LaBrCl2 in P21/m was studied in HSE06, where its theoretical Eg^dir equals 5.15 eV, its theoretical energy gap including spin-orbit interaction equals 5.04 eV and its theoretical direct gap Eg,dir with spin-orbit coupling included equals 5.04 eV.